Benchmark for cubic InN

Electron mobility at 300 K. Calculations give 11290 cm²/(V s) with PBEsol on HSE06 bands+SOC. In the lab it is 220 cm²/(V s) (zincblende, 300 K).

Band gap. Calculations give 0.00 eV with PBE+D3, 0.00 eV with optB88-vdW, 0.60 eV with mBJ, 0.00 eV with PBE, 0.00 eV with revPBE, 1.05 eV with PBE0, 0.61 eV with GW (G0W0 from HSE06), 1.17 eV with HISS, 0.48 eV with HSE06, 0.00 eV with LDA, 0.00 eV with PBEsol, 0.00 eV with r2SCAN, 0.00 eV with LDA+SOC and 0.00 eV with RPBE. Experiment gives 0.61 eV (zincblende, direct).

Density. Calculations give 6.91 g/cm³ with HSE06, 6.9 g/cm³ with PBEsol, 6.849 g/cm³ with r2SCAN, 6.78 g/cm³ with PBE+D3(BJ), 6.92 g/cm³ with r2SCANh, 6.91 g/cm³ with r2SCAN+rVV10 and 6.637 g/cm³ with PBE. In the lab it is 6.97 g/cm³ (cubic, X-ray).

Electron mass. Calculations give 0.059 m_e with HSE06+SOC. Measurements give 0.04 m_e (zincblende).

Lattice constant a. Calculations give 5.052 Å with PBE, 4.987 Å with PBEsol, 5.004 Å with r2SCAN and 5.016 Å with PBE+D3(BJ). Experiment gives 4.98 Å (cubic, 300 K).